Calculated properties

With r2SCAN+rVV10, we obtain for Rb2Gd2TeS3 [P3m1] a calculated lowest direct bandgap of 1.38 eV and a calculated SOC-corrected band gap of 1.16 eV. Calculations on Ba$_3$Ce$_2$O$_5$Cl$_2$ [I4/mmm, no. 139] with hybrid DFT (HSE06) yield a calculated lowest direct bandgap of 1.45 eV. With DFT (r2SCAN), we obtain for CsPO$_2$S [P2$_1$/c, no. 14] a calculated lowest direct bandgap of 4.89 eV. With DFT (r2SCAN), we obtain for Rb$_3$U$_2$NpO$_9$ [P$\bar{3}$m1, no. 164] a calculated lowest direct bandgap of 0.90 eV and a calculated SOC-corrected band gap of 0.65 eV.